Simulation summary

cyclo[CCHCHCHCH] adsorbed on Al-terminated Al3Ti(110); rev-vdW-DF2; closest C(ads)–Al(surf) contact 1.97 Å; maximum C-C bond length within the adsorbate 1.48 Å; C–H bond length in the adsorbate 1.09 Å
adsorbate cyclo[CCHCHCHCH] on a NiAl(110) slab with Al and Ni both in the terminating layer; rev-vdW-DF2; closest C(ads)–Al(surf) contact 1.99 Å; closest C(ads)–Ni(surf) contact 2.09 Å; maximum C-C bond length within the adsorbate 1.46 Å; C–H bond length in the adsorbate 1.09 Å